First-principles data

At the HSE06 hybrid DFT level, a neutral Se antisite on the Te site (Se<sub>Te</sub>) in Hg<sub>2</sub>Zn<sub>2</sub>Se<sub>3</sub>Te (P-4m2) (supercell size: 32 atoms) shows a calculated gap between filled and empty levels of 0.509 eV.
According to DFT-LDA, a neutral As-on-In antisite (next to 4 P) in In3Ga5P5As3 (Pmm2) (32-atom cell) has a calculated gap between filled and empty levels of 0.068 eV.
At the SCAN+rVV10 level, a Pb-for-As substitution (Pb<sub>As</sub>) in TaAs (I4<sub>1</sub>md) (1 out of 18) shows a calculated gap between filled and empty levels of 0.000 eV.
According to HISS, a neutral vacancy on the Te sublattice (V<sub>Te</sub>) (site 2 of 2) in Pb<sub>7</sub>S<sub>2</sub>Se<sub>2</sub>Te<sub>3</sub> (C2/m) (supercell size: 42 atoms) has a calculated gap between filled and empty levels of 0.544 eV.
According to CAM-B3LYP, a neutral vacancy on the P sublattice (V<sub>P</sub>) in BaThP<sub>2</sub>O<sub>8</sub> (C2/c) (supercell size: 48 atoms) has a calculated gap between filled and empty levels of 5.718 eV, a net spin moment of the cell of 1 μB and a largest spin moment on one atom of 0.401 μB.
According to r2SCAN meta-GGA, a Mo-for-Ag substitution (Mo<sub>Ag</sub>) in AgBC<sub>4</sub>N<sub>4</sub> (P-43m) (1 out of 4) (remark: doubtful: the run may have ended in a false, metastable or unconverged electronic or spin state) has a calculated gap between filled and empty levels of 0.000 eV.
According to r2SCAN+D3(BJ), Ga<sub>7</sub>P<sub>3</sub>As<sub>2</sub>Sb<sub>2</sub> (Cm) has a calculated gap between filled and empty levels of 0.000 eV.
At the HSE06 hybrid DFT level, a Sn-for-As substitution (Sn<sub>As</sub>) (next to 4 Ga) in InGaAsSb (P-4m2) (1 out of 8) shows a calculated gap between filled and empty levels of 0.000 eV.
At the HSE03 level, the neutral Ne interstitial (Ne<sub>i</sub>) in BaOsTeO<sub>6</sub> (P312) (supercell size: 27 atoms) shows a calculated gap between filled and empty levels of 0.988 eV, a net spin moment of the cell of 6 μB and a largest spin moment on one atom of 1.577 μB.
According to DFT (PBEsol), an Ag-for-Cu substitution (Ag<sub>Cu</sub>) in Cu<sub>2</sub>CdSiSe<sub>2</sub>Te<sub>2</sub> (Fmm2) (Ag doping level: 25%) has a calculated gap between filled and empty levels of 0.150 eV.
At the B3LYP level, the neutral Ga self-interstitial (Ga<sub>i</sub>) in In<sub>2</sub>GaAl<sub>5</sub>N<sub>8</sub> (Cm) (supercell size: 32 atoms) shows a calculated gap between filled and empty levels of 0.000 eV.
At the DFT (PBEsol) level, a Tl-for-Pb substitution (Tl<sub>Pb</sub>) in galena (PbS) (Fm-3m) (1 out of 16) shows a calculated gap between filled and empty levels of 0.000 eV.
At the HISS level, ScInMn<sub>2</sub>O<sub>6</sub> (R3) shows a calculated gap between filled and empty levels of 1.623 eV and a largest spin moment on one atom of 4.260 μB.
At the r2SCAN+rVV10 level, a Nb-for-Cu substitution (Nb<sub>Cu</sub>) in stannite Cu<sub>2</sub>CdSnSe<sub>4</sub> (1 out of 8) (remark: doubtful: the moment doesn't fit the electron count, so bands are partly filled on this k-mesh) shows a calculated gap between filled and empty levels of 0.000 eV.
According to HSE06 hybrid DFT, MgYHgTl (F-43m) has a calculated gap between filled and empty levels of 0.000 eV.
At the LDA+U level, Ba<sub>5</sub>Co<sub>5</sub>O<sub>14</sub> (P-3m1) shows a calculated gap between filled and empty levels of 0.000 eV.